Calculations on the scandium rhodium copper boride Sc2Rh5CuB2 in #127 with DFT-r2SCAN yield a calculated band gap of 0.00 eV.
With DFT-HSE06, we obtain for ordered Ba0.5Sr0.5RuO4 in #148 a calculated band gap of 2.62 eV.
With DFT-HSE06, we obtain for C2 Co3 O10 Se2 in #12 a calculated band gap of 3.64 eV.
With DFT-r2SCAN, we obtain for Zr3Ir6Si5 in Pmmn a calculated band gap of 0.00 eV.
Calculations on RbLiZn2O3 in P42/mnm with DFT-HSE06 yield a calculated band gap of 3.65 eV.
With r²SCAN+rVV10, we obtain for the rubidium magnesium protactinium telluride Rb2MgPa2Te6 in #12 a calculated band gap of 0.81 eV.
Calculations on Sc4SnBiO in Cmcm with DFT-r2SCAN yield a calculated band gap of 0.00 eV.
With DFT-HSE06, we obtain for Sr2CuN in Cmcm a calculated band gap of 0.00 eV.
With DFT-HSE06, we obtain for Ac2CuO4 in I4/mmm a calculated band gap of 3.18 eV.
With DFT-r2SCAN, we obtain for the La-Rh-Ir compound La5RhIr2 in #63 a calculated band gap of 0.00 eV.
With DFT-HSE06, we obtain for the sodium silver gold chloride NaAg2AuCl8 in #10 a calculated band gap of 1.62 eV.
With DFT-HSE06, we obtain for the thallium indium iodide TlIn4I5 in #166 a calculated band gap of 1.68 eV.
With DFT-HSE06, we obtain for the sodium silver protactinium telluride Na2AgPaTe4 in #10 a calculated band gap of 0.94 eV.
With DFT-HSE06, we obtain for CuMgV2O7 in P2/c a calculated band gap of 3.49 eV.
Calculations on the potassium chromium chloride K2CrCl4 in #123 with DFT-HSE06 yield a calculated band gap of 4.74 eV.
Calculations on Br2 K8 O3 in #12 with DFT-HSE06 yield a calculated band gap of 2.09 eV.